DFT results

O(2×2)/Ru(0001) surface with hcp-site O at 1/4 ML coverage, Si atom (bonded to 4 Br, and to O of the surface) of intact adsorbed SiBr4, coverage 0.99 × 10¹⁴ cm⁻² / r2SCAN+rVV10 (remark: at best metastable, as a reacted form is lower) / shortest bond length Si-Br 2.24 Å / longest bond length Si-Br 2.43 Å / bond length Si-O (to the surface) 1.67 Å / height above the adsorbate-free surface's top heavy atom 1.7 Å
oxygen interstitial defect in amorphous In-Ga-Zn oxide of metal composition In:Ga:Zn = 1:1:2, site-averaged / hybrid DFT (HSE06) (remark: a learned potential made the glass; not checked against measurements; it may sooner change its charge at most sites; a lower hop is often missed) / lowest single-hop barrier (charge 0, the O-O bond passes to another pair of O) 1.45 eV
S-covered Ag(111) at a coverage of 13.9 S atoms/nm², starting from the clean surface, reaction S(g) → S(surface), surface area of 0.86 nm² per cell / rev-vdW-DF2//r2SCAN+rVV10 (remark: r2SCAN+rVV10 missed its lab check; a rebuilt layer, which a real surface needn't reach) / mean reaction energy (from zero up to this coverage) -3.42 eV
amorphous In-Ga-Zn oxide (In:Ga:Zn = 1:3:6), Ga atom (bonded to 4 O; to 5 O without the defect; 2.22 Å from the defect) at an O vacancy (charge 0; the missing O was bonded to 1 Ga and 3 Zn; nearest metals Zn at 1.5 Å, Ga at 2.2 Å, Zn at 2.4 Å, Zn at 2.6 Å and Ga at 3.1 Å) / DFT (r2SCAN) (remark: not checked against measurements; a learned potential made the glass; it may ionize in a larger cell; with the core hole its sign may differ) / initial-state Ga 1s binding-energy shift (relative to its element's mean in the defect-free film) 0.34 eV / initial-state Ga 1s binding-energy shift (relative to the same atom without the defect) 0.19 eV